amorphous HfO2 with 6.7×10¹⁴ OH/cm², reaction C3H3N2* + H* → imidazole at a full inhibitor layer of imidazole (bound by imidazole + OH* → C3H3N2* + H2O; 3.3 per nm²), supercell area of 1.19 nm²
functional: ωB97M-V//r2SCAN+rVV10
remark: r2SCAN+rVV10 missed its lab check on layers' densities and losses; one patch of a glass that a learned potential made; other bonds change too
reaction energy (to the adsorbed products): -0.13 eV
reaction energy (to the separated products): 2.01 eV
desorption energy of the gaseous product: 2.14 eV